## Mn4Co2GeSi (space group P-4m2, No. 115)
r²SCAN results
absorptive part of the interband relative permittivity at 0.5 eV: 18
absorptive part of the interband relative permittivity at 0.75 eV: 42
absorptive part of the interband relative permittivity at 1 eV: 33
absorptive part of the interband relative permittivity at 1.25 eV: 32
absorptive part of the interband relative permittivity at 1.5 eV: 28
absorptive part of the interband relative permittivity at 2 eV: 28